Calculated properties

non-crystalline In–Ga–Zn oxide with [In]:[Ga]:[Zn] = 4:2:3, O atom (bonded to 3 In and 1 Zn; 3.63 Å from the defect) at an O vacancy holding one H (charge -1; as H on metal; the missing O was bonded to 2 In and 2 Ga; nearest metals In at 1.5 Å, Zn at 1.7 Å, In at 2.3 Å, Ga at 2.8 Å and Ga at 3.7 Å) by HSE06 on r2SCAN geometries (remark: such values missed their lab check; a learned potential made the glass; metals trap two of the electrons, and in HSE06 such forms are almost never as stable as charge +1) => ¹⁷O quadrupolar coupling constant C_Q 2.43 MHz
a-InGaZnO₄ (low density, 5.53 g/cc), O atom (bonded to 3 In; 2.79 Å from the defect) at interstitial H (charge -1; as H on metal; nearest metals Zn at 1.6 Å, Ga at 2.0 Å, Zn at 3.0 Å, Zn at 3.1 Å and In at 3.2 Å) by HSE06 on r2SCAN geometries (remark: such values missed their lab check; a learned potential made the glass; usually not the lowest form at this charge) => ¹⁷O quadrupolar coupling constant C_Q 3.33 MHz
a-InGaO (In:Ga = 1:1), O atom (bonded to 3 In; 3.07 Å from the defect) at an O vacancy holding one H (charge -1; as H on metal; the missing O was bonded to 1 In and 2 Ga; nearest metals In at 1.5 Å, Ga at 1.7 Å, Ga at 2.7 Å, Ga at 3.5 Å and In at 3.7 Å) by LAK on r2SCAN geometries (remark: such values missed their lab check; a learned potential made the glass; metals trap two of the electrons, and in HSE06 such forms are almost never as stable as charge +1) => ¹⁷O quadrupolar coupling constant C_Q 4.70 MHz
amorphous In-Ga-Zn oxide (In:Ga:Zn = 3:1:2), O atom (bonded to 2 In and 1 Ga; 2.50 Å from the defect) at an O vacancy (charge +2; the missing O was bonded to 2 In, 1 Ga and 1 Zn; nearest metals In at 2.1 Å, In at 2.3 Å, Ga at 2.4 Å, Zn at 2.9 Å and Ga at 3.3 Å) by HSE06 on r2SCAN geometries (remark: such values missed their lab check; a learned potential made the glass; includes a lasting rearrangement of the glass) => ¹⁷O quadrupolar coupling constant C_Q 5.39 MHz
non-crystalline In–Ga–Zn oxide with [In]:[Ga]:[Zn] = 1:1:4, O atom (bonded to 4 Zn at 1.97 to 2.07 Å), quenched, defect-free, sample ID 3 by HSE06 on r2SCAN geometries (remark: such values missed their lab check; a learned potential made the glass; the sign means little, as η is near 1) => ¹⁷O quadrupolar coupling constant C_Q 3.42 MHz
non-crystalline In–Ga–Zn oxide with [In]:[Ga]:[Zn] = 1:1:2, O atom (bonded to 2 Ga and 1 Zn; 2.28 Å from the defect) at interstitial H (charge -1; as a hydroxyl; nearest metals Zn at 2.5 Å, In at 2.6 Å, Zn at 2.6 Å, Zn at 2.9 Å and Zn at 3.0 Å) by LAK on r2SCAN geometries (remark: such values missed their lab check; a learned potential made the glass; it may ionize in a larger cell; metals trap two of the electrons, and in HSE06 such forms are almost never as stable as charge +1; includes a lasting rearrangement of the glass) => ¹⁷O quadrupolar coupling constant C_Q 4.34 MHz
amorphous In₂O₃, O atom (bonded to 3 In at 2.08 to 2.20 Å) (the higher in coupling of 2 such), quenched, defect-free, sample ID 1 by r2SCAN with semicore states (remark: such values missed their lab check; a learned potential made the glass) => ¹⁷O quadrupolar coupling constant C_Q 3.46 MHz
non-crystalline In–Ga–Zn oxide with [In]:[Ga]:[Zn] = 1:3:6, O atom (bonded to 1 Ga and 2 Zn at 1.83 to 2.13 Å), quenched, defect-free, sample ID 2 by r2SCAN with semicore states (remark: such values missed their lab check; a learned potential made the glass) => ¹⁷O quadrupolar coupling constant C_Q 5.46 MHz
a-InZnO (In:Zn = 1:3), O atom (bonded to 1 In and 3 Zn; 3.19 Å from the defect) at an O vacancy holding one H (charge +1; as H on metal; the missing O was bonded to 2 In and 2 Zn; nearest metals In at 2.1 Å, Zn at 2.2 Å, In at 2.5 Å, Zn at 2.7 Å and Zn at 2.7 Å) by LAK on r2SCAN geometries (remark: such values missed their lab check; a learned potential made the glass) => ¹⁷O quadrupolar coupling constant C_Q -0.83 MHz
amorphous Ga₂O₃, O atom (bonded to 3 Ga; 2.88 Å from the defect) at an O vacancy holding one H (charge +1; as H on metal; the missing O was bonded to 3 Ga; nearest metals Ga at 1.8 Å, Ga at 1.8 Å, Ga at 2.6 Å, Ga at 3.1 Å and Ga at 3.4 Å) by HSE06 on r2SCAN geometries (remark: such values missed their lab check; a learned potential made the glass) => ¹⁷O quadrupolar coupling constant C_Q 6.69 MHz
non-crystalline In–Ga–Zn oxide with [In]:[Ga]:[Zn] = 2:1:1, O atom (bonded to 1 In and 2 Ga; 3.83 Å from the defect) at an O vacancy holding one H (charge +1; as H on metal; the missing O was bonded to 2 Ga and 1 Zn; nearest metals Ga at 1.9 Å, Zn at 1.9 Å, Ga at 2.4 Å, Ga at 2.4 Å and Ga at 3.4 Å) by LAK on r2SCAN geometries (remark: such values missed their lab check; a learned potential made the glass; the sign means little, as η is near 1) => ¹⁷O quadrupolar coupling constant C_Q -4.36 MHz
a-InGaO (In:Ga = 3:1), O atom (bonded to 1 In and 2 Ga; 2.27 Å from the defect) at interstitial H (charge -1; as H on metal; nearest metals Ga at 1.7 Å, In at 1.7 Å, Ga at 2.6 Å, In at 2.9 Å and In at 3.4 Å) by LAK on r2SCAN geometries (remark: such values missed their lab check; a learned potential made the glass; usually not the lowest form at this charge; includes a lasting rearrangement of the glass) => ¹⁷O quadrupolar coupling constant C_Q 4.00 MHz